Calculated properties

formula	symmetry	system	method	remark	result
rutile MgF2	P42/mnm	Li on Mg's site, in the growth that favours it most, with chemical potentials relative to the elements of -5.26 eV for Li and -9.34 eV for Mg	r²SCAN with HSE06 band edges + a polaron self-interaction correction	not checked against measurements	defect formation energy ΔHD,q (q = 0, EF = EV) 0.91 eV
F absorbed interstitially just under the Al-terminated (001) surface of CuAl2 (θ phase)	-	weakest-bound F at 9.6 atoms/nm² (7/cell), most stable subsurface site at depth ≤ 2.15 Å, others still adsorbed	BEEF-vdW on rescaled rev-vdW-DF2 geometries	the same calculation in rev-vdW-DF2 missed its lab check on pure metals; the layer reconstructs the surface, and other reconstructions may be lower; a whole plane shifted sideways, so it may depend on the slab's size; metastable, as a structure with a displaced host atom lies lower	E − E(F on surface) 1.06 eV
HCOO* on Mo(110) with C5H5 preadsorbed at 2.3 nm⁻²	-	simulation cell of 1.75 nm² in the surface plane	rev-vdW-DF2	-	d(O_ads–Mo_surf), shortest 2.15 angstrom; d(C_ads–Mo_surf), shortest 2.29 angstrom; O–C bond length in the adsorbate 1.37 angstrom; C–H bond length in the adsorbate 1.10 angstrom
a-Al2O3 on a-InGaZnO4	-	O atom (bonded to 3 Al at 1.83 to 1.89 Å; 2.7 Å from the defect's centre; 1.3 Å into the amorphous Al2O3 from the interface) at Sn on Ga's site with added H (charge +2; 0.5 Å into the amorphous InGaZnO4 from the interface) in a stack	r²SCAN ΔSCF on HSE06 geometries	atoms' shifts narrowly missed their lab check; one small model of the interface; includes a wider rearrangement of the stack; atoms move off their sites	O 1s binding energy shift with respect to the same atom without the defect -0.66 eV
monolayer BN on a polar monolayer of CuInP2Se6	-	√7×√7 on 1×1 cells, rotated by 19°, the polar layer strained to fit, the polar layer's dipole towards BN, which lies on its side with the Cu	HSE06-D3(BJ) on r²SCAN+rVV10 geometries	not checked against measurements	electrostatic potential jump across the slab, top minus bottom vacuum 0.535 V
zircon-type hafnium orthosilicate	-	vacancy on the silicon sublattice (V_Si), charge +1, spin 3/2, about Cs symmetry, nucleus: O with 1 Si at 1.63 Å and 2 Hf at 2.15 to 2.31 Å, 2.19 Å from the atom with the most spin	r²SCAN on HSE06 geometries	this charge is never the stable one; a lower, rearranged state exists; the state is in doubt; the ground state is unsure; in a test radical the isotropic part was over 25% off the all-electron value	¹⁷O Fermi contact term -29.2 MHz; electron–nuclear dipolar coupling constant T for ¹⁷O (A∥ = A_iso + 2T) -6.10 MHz
monoclinic (P21/c) ZrO2 with Gd on 6.25% of the cation sites and compensating vacancies on 1.56% of the O sites	-	clamped to the polar phase's (111) plane at +2% biaxial strain, in its own lowest orientation, one quasi-random Zr30Gd2O63 cell	DFT (PBEsol)	not checked against measurements	ΔE relative to the polar Pca2_1 film -8.2 meV per formula unit
clean Mo(110) vs. SiOCH modelled as methylated a-SiO2 with 2.8 Si-CH3/nm² and 1.4 OH/nm²	-	initial uptake of MoCl5 after the inhibitor 3-hexyne (100 Pa; a full layer wherever it stays), gas-phase precursor at a pressure of 10 Pa	transition-state theory on r²SCAN+rVV10 (no better than guessing on published processes)	this method missed its lab check on sticking probabilities; first steps on ideal surfaces, not a film's selectivity; one patch of a glass that a learned potential made; the slab may have a lower form; this approach missed its lab check on selectivity; uptake on Mo(110) is rough	log10 of the ratio of the uptake rate on Mo(110) to that on SiOCH at 250 °C 3.3